Computed values

- (0001)-oriented GaN with a surface that is 2×2 reconstructed with N adatoms and otherwise covered by adsorbed hydrogen, reaction C2H5* + H* → C2H6(g) (recombinative desorption) at an adatom and the nearest rest atom (N-C2H5 and Ga-H), in-plane supercell area 1.05 nm²: transition-state theory on r2SCAN+rVV10 (remark: this method missed its lab check on barriers; the reference surface relaxed to a lower form) decadic logarithm of the kinetic constant for passing over the barrier, k in s⁻¹, at 700 °C -2.9, decadic logarithm of the kinetic constant for passing over the barrier, k in s⁻¹, at 900 °C 0.4, decadic logarithm of the kinetic constant for passing over the barrier, k in s⁻¹, at 1100 °C 2.7
- otherwise H-covered 3C-SiC(001)-2×1, gain peak (mostly the C-H stretch of CH bonded to C and Si) in the infrared difference spectrum (after less before, reacting groups only, field normal to the surface, 20 cm-1 line width) of the step C2H2(g) → C2H2* (at the two atoms of one dimer (bare Si and bare Si)), 1.5 nm² per periodic cell: r2SCAN+rVV10 (remark: the product may have lower forms) harmonic vibrational wavenumber ν̃ 3092 cm⁻¹
- insertion reaction AlF3 + SiH2 → Al(SiH2F)F2 in the gas phase: transition-state theory with Eckart tunneling on r2SCAN-D4//ωB97X-D3(BJ) (remark: the same calculation in ωB97M-V missed its lab check on rates; in ωB97M-V at 300 °C it's limited by collisions, so only an upper bound; overstated, as the saddle lies below the reactants; may be far slower at low pressure) log₁₀ of the second-order rate constant (cm³ molecule⁻¹ s⁻¹) in the infinite-pressure limit at 100 °C -9.3, log₁₀ of the second-order rate constant (cm³ molecule⁻¹ s⁻¹) in the infinite-pressure limit at 200 °C -9.3, log₁₀ of the second-order rate constant (cm³ molecule⁻¹ s⁻¹) in the infinite-pressure limit at 300 °C -9.2, log₁₀ of the second-order rate constant (cm³ molecule⁻¹ s⁻¹) in the infinite-pressure limit at 400 °C -9.2
- MoP (P-6m2), Ru_{i}: PBEsol on r2SCAN geometries (remark: not checked against measurements) solution energy of Ru relative to bulk Ru 5.60 eV
- α-quartz SiO2(0001) with 9.7 geminal silanols per nm², etch step (*O)2Si(OH)2 + H2O(g) + H2O(g) → (*O)Si(OH)3 + *OH + H2O(g) (H2O breaking the Si-O back bond, with a second H2O as the proton's relay), 1.44 nm² cell: HSE06-D3(BJ)//r2SCAN+rVV10 (remark: not checked against measurements; a better way to the gas may need less) desorption energy of the gas-phase product 0.59 eV
- ordered In0.125Al0.875N (Cm), Ga_{Al}, alloy with ordered site occupancy, 2a crystallographic site with 4 adjacent nitrogen atoms, 1.91 Å away on average: HSE06 only thermodynamically stable charge state 0.00 e
- InGaZnO4 (P2/m), Pt_{Ga}, Ga and Zn ordered in rows, charge 0, spin 1/2, about Cs symmetry, nucleus: O with 2 Ga at 1.88 to 2.15 Å and 2 Zn at 1.99 Å, 3.61 Å from the atom with the most spin: PBEsol on HSE06 geometries (remark: the sign means little, as η is near 1) ¹⁷O nuclear quadrupole coupling e²Qq/h -2.33 MHz
- amorphous In-Ga-Zn-O (In:Ga:Zn = 2:1:2), O vacancy (charge +1; the missing O was bonded to 2 Ga and 1 Zn; nearest metals Ga at 1.6 Å, Ga at 1.9 Å, Zn at 2.1 Å, Zn at 3.0 Å and In at 3.2 Å): LAK on r2SCAN geometries (remark: not checked against measurements; a learned potential made the glass; this form is never the stable one in HSE06) standard deviation of the full EPR spectrum due to In, Ga and H hyperfine splittings 41.2 mT, RMS field spread σ_B of the whole In, Ga and H EPR hyperfine pattern about its center of gravity (largest single-nucleus contribution excluded) 13.7 mT, spin participation number divided by the number of atoms in the cell (N ≈ 160) 0.067